Calculated properties

Q: What does DFT (r2SCAN) give for tungsten silicide in I4/mmm, No. 139 (C11b-type, [001] compression, transverse and shear stresses relaxed) (remark: past the first instability in r2SCAN)?
A: The (V − V0)/V0 at 18% strain in compression is -8.4 %, the (V − V0)/V0 at 20% strain in compression is -9.0 %, the (V − V0)/V0 at 22% strain in compression is -10.1 %, the (V − V0)/V0 at 24% strain in compression is -11.4 %, the (V − V0)/V0 at 26% strain in compression is -12.2 % and the (V − V0)/V0 at 28% strain in compression is -13.0 %.

Task: estimate the optB88-vdW//rev-vdW-DF2 result for CNH2 adsorbed on Mo(321) (remark: the same calculation in rev-vdW-DF2 missed its lab check).
Answer: E_form (ref. CH4(g), NH3(g), H2(g)) 0.42 eV

Task: estimate the DFT (PBEsol) result for Ti at the coincidence-site interface formed by joining Cu(111) to Ru(0001) (solute coverage 1 atom per 0.72 nm², 13:12 coincidence cell, 16.1° rotation, Ru strained -2.7% and -2.7%) (remark: the same calculation in r2SCAN missed its lab check; an idealized interface, with no sites tried inside the Ru; the conductor would break within itself first).
Answer: ΔW_sep per solute atom (Rice-Wang), solute on the Ru fracture surface, negative for embrittlement 0.28 eV

Task: estimate the r2SCAN + T-matrix and Boltzmann transport result for substitutional Er on the Ga site in beta-gallia (neutral defects on octahedrally coordinated Ga sites at 1×10²⁰ cm⁻³) (remark: this method missed its lab check).
Answer: average defect scattering rate of 1.5 THz phonons from mass contrast alone 1.2 ns⁻¹, average defect scattering rate of 2 THz phonons from mass contrast alone 6.2 ns⁻¹, average defect scattering rate of 3 THz phonons from mass contrast alone 63 ns⁻¹, average defect scattering rate of 4 THz phonons from mass contrast alone 51 ns⁻¹ and average defect scattering rate of 6 THz phonons from mass contrast alone 24 ns⁻¹

Q: What does r2SCAN + Boltzmann transport with a constant mean free path give for RhLaGe2 in Cmcm, No. 63 (r2SCAN-relaxed structure, c < a < b) (remark: not checked against measurements)?
A: The [ρ(B) − ρ(0)]/ρ(0) (orbital, B ⊥ J, mean of three axes, Bλ = 100 T nm) is 2.2 %, the [ρ(B) − ρ(0)]/ρ(0) (orbital, B ⊥ J, mean of three axes, Bλ = 1000 T nm) is 46 %, the relative resistivity change from orbital motion in a longitudinal magnetic field, averaged over three axes at Bℓ = 100 T nm is 0.93 % and the relative resistivity change from orbital motion in a longitudinal magnetic field, averaged over three axes at Bℓ = 1000 T nm is 21 %.

Q: What does ωB97M-V/SMD//B3LYP-D4 with 12 explicit outer waters give for the aqueous [Bi(OH)4]⁻ ion (sawhorse geometry, spin singlet)?
A: The mean sum of IAO partial charges on the outer water molecules is -0.55 e.

Q: What does transition-state theory on optB88-vdW//r2SCAN+rVV10 give for the reaction Ru(PhEt)(Et-chd) → Ru(PhEt)* + Et-chd* (Ru(PhEt)(Et-chd) = (1-ethyl-1,4-cyclohexadiene)(ethylbenzene)ruthenium) at a full inhibitor layer of butanal (bound by butanal → C4H7O* + ½ H2; 3.8 per nm²), less one molecule per cell, on clean Ru(0001) surface (1.57 nm² periodic slab, gas held at 10 Pa) (remark: not checked against measurements; a by-product's leaving isn't counted; a spectator ligand has slipped on or left its metal; from a constrained structure, not a true saddle; the inhibitors move aside, over an unknown barrier; with estimated vibrations)?
A: The log10 of the net turnover frequency in s⁻¹ at 150 °C, neglecting competing reactions is -10.1, the log10 of the net turnover frequency in s⁻¹ at 250 °C, neglecting competing reactions is -8.2 and the log10 of the net turnover frequency in s⁻¹ at 350 °C, neglecting competing reactions is -6.9.

Q: What does r2SCAN+rVV10 give for substitutional Se on the Sn site in a freestanding puckered SnSe monolayer (remark: the same atoms are lower as another defect; an unsure charge correction; such values missed their lab check)?
A: The ε(0/2-) − Ev is 0.41 eV, the Ec − ε(0/2-) is 0.98 eV and the (0/-2) charge transition level relative to the vacuum level is -4.25 eV.

Q: What does transition-state theory on rev-vdW-DF2//r2SCAN+rVV10 (no better than guessing on published processes) give for the initial uptake of Mo(CO)6 after the inhibitor methanesulfonic acid (100 Pa; a layer with a one-molecule gap in each cell wherever it stays) on bare Mo(110) as against amorphous SiO2 with 4.1 × 10¹⁴ OH/cm² (partial pressure of the precursor: 10 Pa) (remark: this method missed its lab check on sticking probabilities; first steps on ideal surfaces, not a film's selectivity; one patch of a glass that a learned potential made; the slab has a lower form; this approach missed its lab check on selectivity; uptake on Mo(110) may be too low)?
A: The base-10 logarithm of the uptake rate on Mo(110) relative to SiO2 at 150 °C is -3.2.

Task: estimate the transition-state theory on HSE06-D3(BJ)//r2SCAN+rVV10 result for the reaction [C4H7O2]* + Ru(EtCp)2 → EtCp* + [C4H7O2]Ru(EtCp) (Ru(EtCp)2 = bis(ethylcyclopentadienyl)ruthenium) at a full inhibitor layer of butanoic acid (bound by nPrCOOH + OH* → C4H7O2* + H2O; 3.4 per nm²), less one molecule per cell, on amorphous SiO2 with 4.1 OH per nm² (1.45 nm² cell, gas at 10 Pa) (remark: not checked against measurements; from a constrained structure, not a true saddle; one patch of a glass that a learned potential made; the slab has a lower form; with estimated vibrations).
Answer: common logarithm of the forward reaction rate coefficient (per second, from the adsorbed state) at 250 °C -30.6

Task: estimate the harmonic transition-state theory on r2SCAN+rVV10//rev-vdW-DF2 result for AlH2* → AlH* + H* on Al/Sc-terminated Al3Sc(111) (remark: the same calculation in rev-vdW-DF2 missed its lab check on barriers).
Answer: log10 of the rate constant of the forward reaction in s⁻¹ at 200 °C 9.8, log10 of the rate constant of the forward reaction in s⁻¹ at 300 °C 10.4, log10 of the rate constant of the forward reaction in s⁻¹ at 400 °C 10.8 and log10 of the reverse rate coefficient in s⁻¹ per surface site at 300 °C, for unit coverages of the reacting species 8.3

Q: What does PBEsol ΔSCF on r2SCAN+rVV10 geometries give for a surface Mg atom (bonded to 5 O, and to F of the adsorbate; 2.2 Å below the adsorbate-free surface's top heavy atom) beside reacted CF2 (split into CO (with O from the slab, on Mg) and 2 × F (on Mg)) on bare MgO(100) (coverage 0.71 per nm²) (remark: its lab check passed, but had no case like this; its calibration, in a metal, may not carry over; other products may be lower)?
A: The Mg 2p3/2 core-electron binding energy (CEBE) from the adsorbate-free substrate's vacuum level on a scale anchored to one measured line is 53.31 eV.

Task: estimate the r2SCAN+rVV10 result for the band of the C-H stretch of CH bonded to three Si (one mode per cell) at the reacting site after the step SiH4(g) → SiH3* + H* (at an atom of a step's edge and the lower terrace's nearest (bare Si and bare C); with very narrow terraces) on otherwise H-covered 4H-SiC(000-1) with bilayer steps (lateral cell size 2.6 nm²) (remark: the product may have lower forms).
Answer: harm. freq. 3019 cm-1, fundamental frequency in the Morse oscillator model 2889 cm-1 and harmonic wavenumber with deuterium substituted for hydrogen 2214 cm-1

Q: What does DFT (r2SCAN) give for B at the Rh(111)/TaN(0001) coincidence interface with Ta-terminated WC-type TaN (A = 1.00 nm² per solute, coincidence lattice of 16:13 surface meshes, azimuthal rotation 13.9°, TaN strained by 1.5% and 1.5%) (remark: not checked against measurements; an idealized interface, with no sites tried inside the TaN)?
A: The minimum segregation energy over all sites, relative to an interstitial site in bulk Rh (negative if bound) is -0.27 eV.

Task: estimate the r2SCAN+rVV10 result for the reaction H2O(g) → OH* + H* (dissociative adsorption) at the two atoms of one dimer (bare Ge and bare Ge) on clean Si(001)-2×1 (2.36 nm² cell) (remark: not checked against measurements; the adsorbed state is at another site).
Answer: adsorption energy of the reactant before it reacts (negative values mean binding) -0.92 eV

Q: What does HISS give for self-trapped holes (a peroxide at charge +2) in amorphous Ga-Zn oxide (Ga:Zn = 5:1) (on atoms within a few Å of an O site at the top of the valence band, originally bonded to Ga at 1.88 Å, Ga at 1.91 Å, Zn at 1.92 Å) (remark: a learned potential made the glass; not checked against measurements, and a related check on crystals missed; a single hole may be bound too weakly; one site in one model)?
A: The Ec − ε(2+/+) is 2.51 eV, the Ec − ε(+/0) is 3.60 eV, the ε(2+/+) − Ev is 1.74 eV and the ε(+/0) − Ev is 0.65 eV.

Q: What does HSE06 on r2SCAN geometries give for an In atom (neighbours O at 2.07, 2.09, 2.11, 2.18 and 2.44 Å; nearest metal Ga at 3.12 Å; 2.35 Å from the defect) at an O vacancy (charge +1; the missing O was bonded to 2 In and 1 Ga; nearest metals Ga at 1.7 Å, In at 2.0 Å, In at 2.3 Å, Ga at 3.4 Å and Ga at 3.4 Å) in amorphous In-Ga oxide (In:Ga = 1:2) (remark: a learned potential made the glass; this form is never the stable one in HSE06)?
A: The Ns↑ − Ns↓ in the atom's PAW sphere is 0.004 electrons, the p-orbital spin population in the atom's PAW sphere is 0.002 electrons and the d-projected spin population within the atomic PAW sphere is 0.002 electrons.

Q: What does scalar-relativistic r2SCAN give for a two-atom system of uncharged Mo and Te in free space (spin treatment: unrestricted, state: lowest found)?
A: The difference between the numbers of majority- and minority-spin electrons at 0.35 Å is 2, the difference between the numbers of majority- and minority-spin electrons at 0.4 Å is 2, the difference between the numbers of majority- and minority-spin electrons at 0.5 Å is 6, the difference between the numbers of majority- and minority-spin electrons at 0.6 Å is 2, the difference between the numbers of majority- and minority-spin electrons at 0.7 Å is 0.00 and the difference between the numbers of majority- and minority-spin electrons at 0.8 Å is 0.00.

Q: What does RPBE//rev-vdW-DF2 give for SiH3 on CsCl-type RuSi(110) with mixed Ru/Si termination (simulation cell of 0.97 nm² in the surface plane) (remark: not checked against measurements)?
A: The mean energy of formation per adsorbate from SiH4(g) and H2(g) at 1.0 per nm² is -0.82 eV, the mean energy of formation per adsorbate from SiH4(g) and H2(g) at 2.1 per nm² is -0.79 eV, the mean energy of formation per adsorbate from SiH4(g) and H2(g) at 3.1 per nm² is -0.76 eV, the mean energy of formation per adsorbate from SiH4(g) and H2(g) at 4.1 per nm² is -0.76 eV, the mean energy of formation per adsorbate from SiH4(g) and H2(g) at 5.1 per nm² is -0.57 eV and the mean energy of formation per adsorbate from SiH4(g) and H2(g) at 6.2 per nm² is -0.45 eV.

Task: estimate the RPBE//rev-vdW-DF2 result for the decomposition of surface-bound AlHF to surface-bound AlH and fluorine adatom on W(110) (remark: this method puts whole depositions too far uphill).
Answer: reaction energy at infinite separation of the adsorbed species 1.25 eV

Task: estimate the DFT (PBEsol) result for NbN in Fm-3m (in tension along [110], other stresses relaxed) (remark: in r2SCAN the structure is unstable, or nearly so, even before it's strained).
Answer: σ_true (tension, ε = 1%) 2.42 GPa, σ_true (tension, ε = 2.5%) 6.56 GPa, σ_true (tension, ε = 5%) 11.8 GPa, σ_true (tension, ε = 6.2%) 13.9 GPa, σ_true (tension, ε = 6.9%) 14.4 GPa and σ_true (tension, ε = 7.2%) 14.5 GPa

Q: What does HSE06-D3(BJ)//r2SCAN+rVV10 give for a neutral In atom on Al's site in 2×2 Al-adatom reconstruction of clean AlN(0001) (periodic cell with a 1.00 nm² cross section) (remark: r2SCAN+rVV10 missed its lab check)?
A: The segregation energy from the fifth atomic layer to an adatom's place (negative if favourable) is -3.73 eV, the segregation energy from the fifth atomic layer to the top atomic layer (a site that bears an adatom) (negative if favourable) is -1.81 eV, the segregation energy from the fifth atomic layer to the top atomic layer (a threefold site) (negative if favourable) is -1.70 eV and the segregation energy from the fifth atomic layer to the third atomic layer (negative if favourable) is -0.01 eV.

Task: estimate the DD-PBE0 on HSE06 geometries result for substitutional Fe on the Zr site in m-zirconium oxide (charge -1, spin 5/2, about C1 symmetry, nucleus: O with 3 Zr at 2.14 to 2.30 Å and 1 Fe at 2.17 Å, 2.17 Å from the atom with the most spin).
Answer: a_iso(¹⁷O) -8.19 MHz, anisotropic ¹⁷O hyperfine coupling constant b (A∥ = a + 2b) -2.12 MHz, ¹⁷O quadrupolar coupling constant CQ -1.25 MHz and atomic spin population (Voronoi partitioning) 0.073 electrons

Q: What does DFT (r2SCAN) give for HfO2, polar orthorhombic phase (Pca21) (biaxially strained (+3%) (111) film, monodomain state, direction 1 the long axis and direction 3 the polar axis, with P measured from fluorite) (remark: not checked against measurements)?
A: The C11 is 165 GPa, the C22 is 366 GPa, the C33 is 366 GPa, the C23 is 93 GPa, the C13 is 16 GPa and the C12 is 44 GPa.

Task: estimate the DD-PBE0 on HSE06 geometries result for F on As's site in zinc-blende GaAs in F-43m (charge +1, spin 1/2, about Cs symmetry, nucleus: As with 4 Ga at 2.44 to 2.46 Å, 2.45 Å from the atom with the most spin, mean of 2 alike) (remark: this charge is never the stable one).
Answer: ⁷⁵As nuclear quadrupole coupling constant 19.4 MHz and atomic spin population (Voronoi partitioning) 0.056 electrons

Task: estimate the HSE06 ΔSCF result for an O atom (bonded to 1 Al at 1.88 Å, 1 Ga at 1.90 Å and 2 Zn at 2.01 to 2.06 Å; 0.2 Å into the amorphous Al2O3 from the interface) in a stack of a-Al2O3/a-InGaZn4O7 stack (remark: atoms' shifts narrowly missed their lab check; one small model of the interface; includes this model's interface dipole).
Answer: ΔBE(O 1s) vs. the amorphous InGaZn4O7 interior mean 0.91 eV

Task: estimate the PBE0-D3(BJ)//ωB97X-D3(BJ) result for Cl atom loss from gaseous COCl2 to form ClCO (remark: not checked against measurements).
Answer: bond dissociation energy at 0 K 3.31 eV

Q: What does PBE0-D3(BJ)/SMD//B3LYP-D4 with 12 explicit outer waters give for the reaction [Si(C2H4NO2)(OH)5]²⁻ + C2H5NO2 ⇌ [Si(C2H4NO2)2(OH)4]²⁻ + H2O in aqueous solution (ligand, in any protonation state: glycinate) (remark: not checked against measurements, and ωB97M-V/SMD's mean absolute error on binding constants is 1.8 log units)?
A: The log Keq at 25 °C is -2.0.

Task: estimate the harmonic transition-state theory on rev-vdW-DF2 result for CN(a) → C(a) + N(a) over the Si/Ti-terminated Ti5Si3(0001) facet (remark: this method missed its lab check on barriers; the program warned about an electronic state).
Answer: log10 of the rate constant of the forward reaction in s⁻¹ at 200 °C -3.1, log10 of the rate constant of the forward reaction in s⁻¹ at 300 °C -0.2 and log10 of the rate constant of the forward reaction in s⁻¹ at 400 °C 1.8

Q: What does HISS give for an O vacancy near the interface of nitrided SiO2 on Si(001) (1.2 Å into the amorphous SiO2 from interface 1, total charge 0, reaction: Si-Si + H2 → Si-H + H-Si) (remark: one path at one site in one model; not checked against measurements)?
A: The ETS − EIS is 2.45 eV, the activation energy for the reverse reaction, Ea,r is 2.42 eV and the ΔE_rxn is 0.03 eV.

Task: estimate the r2SCAN+rVV10//rev-vdW-DF2 result for surface decomposition of CH3NH2* to CH2NH2* + H* on the Si termination of TaSi2(10-12) (remark: the same calculation in rev-vdW-DF2 missed its lab check).
Answer: energy barrier for the surface reaction from the adsorbed initial state 1.38 eV and apparent activation barrier, referenced to the gas-phase reactant 0.25 eV

Q: What does r2SCAN+rVV10//rev-vdW-DF2 give for HCl adsorbed on Al/Rh-terminated RhAl(110) (remark: the same calculation in rev-vdW-DF2 missed its lab check; some starts fell apart, so it may be short-lived)?
A: The binding energy to the surface (negative if bound) is -0.26 eV.